According to DFT-r2SCAN, CaIrZn2 (space group Cmcm) has a states at Fermi level with spin-orbit coupling of 0.47 per eV per atom and a cohesive energy with spin-orbit coupling of 3.23 eV/atom. According to DFT-r2SCAN, YAmO4 (space group R-3m) has a states at Fermi level with spin-orbit coupling of 0.31 per eV per atom. At the DFT-r2SCAN level, AuAlSn (space group P4/nmm) shows a states at Fermi level with spin-orbit coupling of 0.30 per eV per atom. At the DFT-r2SCAN level, CaBi3O6 (space group R-3) shows a states at Fermi level with spin-orbit coupling of 0.24 per eV per atom. According to DFT-r2SCAN, Mg2Pt (space group I4/mcm) has a states at Fermi level with spin-orbit coupling of 0.24 per eV per atom and a cohesive energy with spin-orbit coupling of 3.57 eV/atom. At the DFT-r2SCAN level, Hf2Cd (space group I4/mmm) shows a states at Fermi level with spin-orbit coupling of 0.55 per eV per atom. At the DFT-r2SCAN level, Ti4NbNi5Sn5 (space group R3m) shows a states at Fermi level with spin-orbit coupling of 0.30 per eV per atom. According to DFT-r2SCAN, TaCoPd2 (space group Amm2) has a states at Fermi level with spin-orbit coupling of 0.51 per eV per atom. According to r2SCAN+rVV10, Hf4SiTe5 (space group C2/m) has a states at Fermi level with spin-orbit coupling of 0.42 per eV per atom. At the DFT-r2SCAN level, V8Sn (space group I4/mmm) shows a states at Fermi level with spin-orbit coupling of 1.00 per eV per atom. At the r2SCAN+rVV10 level, Rb2SnSb (space group Pbcm) shows a states at Fermi level with spin-orbit coupling of 0.12 per eV per atom. According to DFT-r2SCAN, HfPd8Al2 (space group Immm) has a states at Fermi level with spin-orbit coupling of 0.34 per eV per atom.